First-principles data

Task: estimate the r2SCAN+rVV10 on r2SCAN geometries result for the recoil ejection of H from the surface of SiO2 (amorphous, 1.4 free OH/nm²) (outermost H atom with 1 H-O bond to the surface, recoil along the outward surface normal, 1.45 nm² cell, 0 K) (remark: not checked against measurements; a learned potential made the glass).
Answer: neutral H removal energy at frozen geometry 5.37 eV

Task: estimate the r2SCAN result for the recoil ejection of NH2 from the surface of β-phase Si3N4(10-10) functionalized with 4.5 NH2 nm⁻² and 4.5 NH nm⁻² (NH2 with 1 N-Si bond to the surface given a translational kick straight out along the normal, its N starting 0.52 Å under the highest atom, in a 1.32 nm² cell at 0 K) (remark: not checked against measurements).
Answer: unrelaxed removal energy of neutral NH2 (all atoms fixed) 4.68 eV

Q: What does PBEsol on r2SCAN geometries give for the recoil ejection of O from the surface of (110) surface of tungsten, initially bare, with 3.5 oxygen atoms added per square nanometer (primary knock-on atom O in the topmost position, 3 O–W bonds to the slab, directed along the normal toward vacuum, 0.85 nm² cell, 0 K) (remark: the same calculation in r2SCAN missed its lab check on differences between elements' cohesive energies)?
A: The neutral O removal energy at frozen geometry is 8.07 eV.

Q: What does r2SCAN give for the recoil ejection of Si from the surface of clean Si0.5Ge0.5(100)-p(2×2) surface with buckled dimers (kick along the outward normal to the Si atom, which has 2 Si-Ge and 1 Si-Si bonds to the surface and lies 0.90 Å below the highest atom, 1.22 nm² cell at 0 K) (remark: not checked against measurements)?
A: The neutral Si removal energy at frozen geometry is 6.06 eV.